DFT results

1. wurtzite ZnO (No. 186), antimony-on-zinc substitution, N↑ − N↓ equivalent to 0 μB at q = +3 and 1 μB at q = +2, higher-lying local minimum at q = +3: HISS (remark: one charge is never the lowest (negative U); such values missed their lab check) vertical photoionization energy (electron release from charge +2) 2.68 eV, vertical emission energy if radiative (hole capture at charge +2) 0.78 eV
2. H_i in a-In-Sn-O (In:Sn = 9:1), site average, EF at the conduction-band edge, referenced to ½H2: DD-PBE0 (remark: a learned potential made the glass; not checked against measurements; some of its traps are shallow in r2SCAN, and may ionise in a larger cell) formation energy (charge -1) 1.11 eV
3. HI* → H* + I* on CH2CHCH2-precovered Ru(0001) (2.9 CH2CHCH2/nm²), simulation cell of 1.02 nm² in the surface plane: rev-vdW-DF2 (remark: not checked against measurements) reaction energy (each species adsorbed separately) -2.32 eV
4. H–Ge(111) (one Ge–H bond per surface Ge), band of the Ge-H stretch of GeH bonded to three Ge (the higher in wavenumber of 2 such; 2 modes per cell) at the reacting site after the step Ge-H* + SiMe3(NMe2) → Ge-SiMe3* + HNMe2, lateral cell size 1.2 nm²: DFT-PBEsol (remark: the product may have lower forms) harmonic wavenumber (intensity-weighted mean) 1995 cm-1
5. gas-phase abstraction reaction between Rh(Me-amd)(CO)2 and bromine atoms producing Rh(CH3NC(CH2)NCH3)(CO)2 plus HBr, Me-amd: N,N'-dimethylacetamidinate: transition-state theory with Eckart tunneling on r2SCAN-D4//ωB97X-D3(BJ) (remark: not checked against measurements; the pair may be trapped as a complex) log10 of the rate constant in cm³ molecule⁻¹ s⁻¹ (100 °C, high-pressure limit) -12.7, log10 of the rate constant in cm³ molecule⁻¹ s⁻¹ (200 °C, high-pressure limit) -12.6, log10 of the rate constant in cm³ molecule⁻¹ s⁻¹ (300 °C, high-pressure limit) -12.5, log10 of the rate constant in cm³ molecule⁻¹ s⁻¹ (400 °C, high-pressure limit) -12.4
6. ferroelectric LiTaO3 (No. 161), gallium-on-tantalum substitution: DD-RSH-CAM (remark: the carriers may be the host's own; a charge may not be stable) transition level above valence band (+4/+3) 0.49 eV
7. transition state for gas-phase addition of Si2H6 to WOF4 to form W(SiH3O)(SiH3)F4, S = 0 pathway: ωB97X-V Si-Si distance (breaking bond) 2.62 Å, Si-Si Mayer bond order (breaking bond) 0.61, W-Si distance (forming bond) 2.90 Å, W-Si Mayer bond order (forming bond) 0.42, Si-O distance (forming bond) 2.08 Å, Si-O Mayer bond order (forming bond) 0.41
8. decomposition of surface-bound C2H6 to surface-bound C2H5 and hydrogen adatom on Rh(100): RPBE//rev-vdW-DF2 energy of the transition state relative to the gas-phase reactant 0.91 eV
9. germanium at the coincidence-lattice interface of rhodium (111) with the oxygen-terminated (0001) face of α-quartz SiO2, Γ = 1/0.81 atoms/nm², 13:4 interface supercell, twisted by 13.9°, SiO2 lattice strained -1.5% and -1.5%: DFT-PBEsol (remark: not checked against measurements; an idealized interface, with no sites tried inside the SiO2; may depend strongly on the coverage) segregation energy from a substitutional site in bulk Rh (negative if bound) (most stable site) -0.86 eV
10. initially clean Mo(211) after adsorption of 4.1 Br atoms per nm², lateral cell area of 0.97 nm²: r2SCAN+rVV10 (remark: from a provisional projection; r2SCAN+rVV10's magnetism here may be an artefact) mean ICOHP of the intact back bonds to Mo before the modification (surface Mo bonded to 1 Br of the added atoms) -2.58 eV, mean ICOHP of the intact back bonds to Mo after the modification (surface Mo bonded to 1 Br of the added atoms) -2.42 eV
11. Si(001) with an overlayer of HfO2, Hf atom (bonded to 5 O at 2.01 to 2.17 Å and 1 Hf at 3.46 Å; 2.0 Å from the defect's centre; 6.7 Å into the amorphous HfO2 from the interface) at an O vacancy (charge 0; 6.6 Å into the amorphous HfO2 from the interface) in a stack: HSE06 ΔSCF (remark: atoms' shifts narrowly missed their lab check; one small model of the interface; the frozen core made Hf's shifts 21% too large in test molecules) core-level Hf 4f binding-energy shift (relative to the same atom without the defect) -0.36 eV
12. clean Co(0001) single-crystal surface, ordered monolayer of the carboxylic acid C13H23F3O2 (R-COOH → RCOO* + ½ H2, R = 12,12,12-trifluorododecyl), Γ = 4.76 molecules nm⁻², 1/cell: rev-vdW-DF2 (remark: not checked against measurements; uncertain by about 0.2 μB) change in the ferromagnetic slab's spin moment on coating -0.1 μB per molecule